a (1 1 0)-oriented Al8Cu2Co3 surface in #65 (19.6 Å thin film) was studied in GGA-PBEsol, where its surface energy equals 1.56 J/m². Within r²SCAN, a (11-20) film of SnAuPdSb (ca. 8 Å thick, outermost tin exchanged for indium) is found to have a density of states within about 0.2 eV of the Fermi level of 0.454 states/eV per atom. Within r²SCAN, Hg4CdSSe4 in #119 is found to have a formation energy of -0.35 eV per atom. Within HSE, a (1 0 0)-oriented NaPSe3 surface in #2 (11.8 Å thin film) is found to have a calculated smallest direct gap of 2.381 eV.